First-principles data

Task: estimate the HSE06 hybrid DFT result for the aluminum-gallium pair (Al_Sn–Ga_Sn) in rutile SnO2 (charge -1, spin 1/2, about Cs symmetry, nucleus: Sn with 6 O at 2.06 to 2.09 Å, 4.75 Å from the atom with the most spin) (remark: the isotropic part lacks core polarization).
Answer: isotropic ¹¹⁹Sn hyperfine coupling a 15.4 MHz and axial ¹¹⁹Sn hyperfine coupling b (A∥ = a + 2b) 0.49 MHz